Computed values

Y₂SiWO₈ (I4̄, #82) | PBEsol | mean electron mass 2.05 m_e
GaNbO₄ (gallium orthoniobate) (C2/m, #12), ε_[100] = -0.75%, uniaxial | r²SCAN | mean electron mass 1.72 m_e
CsHgNO₃Cl₂ (P6₃/mmc, #194) | LAK | mean electron mass 0.99 m_e
Cd₂GeO₄ (cadmium orthogermanate) (Pbam, #55) | PBEsol | mean electron mass 0.14 m_e; vs experiment: Cd2GeO4 (amorphous): electron mass 0.33 m_e